Calculated properties

[PET-OMat-S (machine-learned potential)] Hf2 O8 Si1 W1 [#160]: lowest q = 0 optical phonon frequency ν_opt (minus sign if imaginary) = -112.9 1/cm
[DFT-PBE] ordered MgSn₀.₅Si₀.₅N₂ [#40] (remark: doubtful: it includes the strain energy of another functional's geometry): ΔE vs. I4̄ order = 61.03 meV/atom
[DFT-PBEsol] alpha-W: D(E) averaged from about 0.2 eV below to about 0.2 eV above EF = 0.452 states/eV per atom, Fermi-surface average of vF = 8.079 10⁵ m/s, polycrystalline shear modulus in the Voigt-Reuss-Hill approximation = 158.1 GPa, Hill Young's modulus EH = 407.9 GPa, elastic constant C11 = 547.0 GPa, elastic constant C12 = 211.4 GPa [experiment: shear modulus 161 GPa (approximate value), Young's modulus 411 GPa (bcc), C11 523.3 GPa (single crystal, 298 K), C12 204.4 GPa (bcc, 298 K)]
[DFT-r2SCAN] CaCH₂O₃Cl [#12], under biaxial strain of -1.5% in the (001) plane: distance from calcium to the furthest atom in its first coordination sphere = 2.478 angstrom, strain perpendicular to the (001) plane = 1.252 %
[DFT-PBEsol] Nb5Al2C3 [R-3m], +0.75% biaxial strain in the (0001) plane: strain perpendicular to the (0001) plane = -0.572 %
[WC] Al1 B2 N3 [#44]: hole effective mass mh* harmonically averaged over directions = 0.766 m0
[PET-MAD-S 1.6 (machine-learned potential)] ordered PdTeSe₀.₅S₀.₅ [#6]: ΔEf = -0.31 eV per atom
[DFT-PBEsol] Fe1 Mn1 Ni2 [#47], under biaxial strain of +2% in the (001) plane: net magnetization = 0.00 μB/atom
[DFT-PBE] Al4 Co2 Mo1 Ta1 [#25] (remark: not the ground state): ΔEf = -0.14 eV per atom
[DFT-PBEsol] In2GeSiO7 [Cm], -2% uniaxial strain along [100]: a = 6.468 angstrom, b lattice parameter = 8.834 angstrom, lattice constant c = 4.871 angstrom, mass per unit volume = 5.388 g/cc, average nearest-neighbor distance ⟨dNN⟩ = 1.765 angstrom, distance from indium to the closest atom in its first coordination shell = 2.088 angstrom
[PET-MAD-S 1.6 (machine-learned potential)] Sn3As4 [I-43d]: ΔEf = 0.12 eV per atom
[DFT-HSE06] ordered CuIn₀.₅Ga₀.₅O₂ [#164]: theoretical energy gap = 1.67 eV
[GFN1-xTB (tight binding)] Ti4C3N [R-3m], +1.5% biaxial strain in the (0001) plane, other dimensions held: strain energy per atom = 8.373 meV/atom, mean in-plane stress σ∥ (positive = tensile) = 8.501 GPa
[PBE+D3(BJ)] Cd1 Ni1 O4 [#38], P = 15 GPa: D(E) averaged from about 0.2 eV below to about 0.2 eV above EF = 0.460 states/eV per atom, near-EF spin polarization = -15.77 %, largest local magnetic moment (spin contribution) = 0.130 Bohr magnetons
[DFT-PBEsol] ordered Si₀.₁₂₅Ge₀.₈₇₅ [#156], -1.5% [0001] uniaxial strain: a = 4.001 angstrom, lattice constant c = 12.88 angstrom, mass per unit volume = 4.987 g/cc, average nearest-neighbor distance ⟨dNN⟩ = 2.424 angstrom, distance from silicon to the closest atom in its first coordination shell = 2.381 angstrom, distance from silicon to the furthest atom in its first coordination sphere = 2.427 angstrom
[DFT-PBE] beta-TaNO [#14], under biaxial strain of -3% in the (001) plane: hole effective mass mh* harmonically averaged over directions = 1.542 m0, strain energy per atom = 34.53 meV/atom, mean in-plane stress σ∥ (positive = tensile) = -17.28 GPa
[DFT-PBEsol] β-Cr2N [P-31m], +0.75% biaxial strain in the (0001) plane: a = 4.753 angstrom, lattice constant c = 4.324 angstrom, mass per unit volume = 6.948 g/cc, average nearest-neighbor distance ⟨dNN⟩ = 1.904 angstrom, distance from nitrogen to the closest atom in its first coordination shell = 1.899 angstrom, distance from nitrogen to the furthest atom in its first coordination sphere = 1.923 angstrom [experiment: unstrained Cr2N (hexagonal, P-31m): a = 4.759 Å, density 6.51 g/cm³ (theoretical density)]
[SevenNet-l3i5 (machine-learned potential)] Ga1 In2 Sb3 [#156] (remark: without LO-TO splitting): highest Γ-point phonon frequency = 172 1/cm
[DFT-PBE] Cd2 Mg1 S1 Te2 [#44]: isotropic aggregate VS = 1.736 km/s, Debye temperature ΘD from the average sound velocity = 183.6 K
[DFT-PBE] Mg1 Pb2 Se1 Te2 [#164]: ΔEf = -0.59 eV per atom
[DFT-PBEsol] As1 Au1 Si1 Zr1 [#129]: mean atomic volume = 17.6 Å3/atom
[PW91+U] Ca3VO4 [Pm-3m]: net magnetization = 0.00 μB/atom
[PET-OMat-S (machine-learned potential)] Lu1 Pt5 [#191]: bulk modulus B = 186 GPa
[DFT-r2SCAN] ordered Sc₀.₇₅Al₀.₂₅N [#11], under biaxial strain of -1.2% in the (001) plane: strain energy per atom = 5.533 meV/atom, mean in-plane stress σ∥ (positive = tensile) = -6.684 GPa
[PET-OMat-S (machine-learned potential)] B2NAs [P3m1]: mean atomic volume = 9.9 Å3/atom
[GFN1-xTB (tight binding)] Al1 As5 Ga5 N1 [#6]: polycrystalline shear modulus in the Voigt-Reuss-Hill approximation = 30.08 GPa, Hill Young's modulus EH = 77.45 GPa, Poisson's ratio (Voigt–Reuss–Hill average) = 0.287, theoretical Vickers hardness (Hv, empirical model) = 4.542 GPa, aggregate compressional wave velocity VP = 4.525 km/s, isotropic aggregate VS = 2.471 km/s
[revPBE] Ba1 Hf1 O6 Pb1 Zr1 [#47], +2% strain along [010], no Poisson relaxation: theoretical energy gap = 3.38 eV
[DFT-PBEsol] La2Al3Sn [Pmm2]: mean atomic volume = 25.2 Å3/atom
[PET-OMat-S (machine-learned potential)] Mn2CdZn [P4/mmm]: elastic constant C44 = 70.50 GPa, Poisson's ratio (Voigt–Reuss–Hill average) = 0.271, aggregate compressional wave velocity VP = 4.200 km/s, isotropic aggregate VS = 2.356 km/s, Debye temperature ΘD from the average sound velocity = 313.1 K
[DFT (LDA)] Al1 B5 N3 P3 [#156]: mean atomic volume = 9.3 Å3/atom
[r²SCAN0] wurtzite InN [P63mc]: theoretical energy gap = 1.49 eV [experiment: band gap 0.7 eV (approximate)]
[PBEsol+D3] Cd1 Mg2 O4 Sn1 [#6], P = 2 GPa (remark: doubtful: it relaxed to a cell whose proportions differ from the given one's by over 8%): mean atomic volume = 12.2 Å3/atom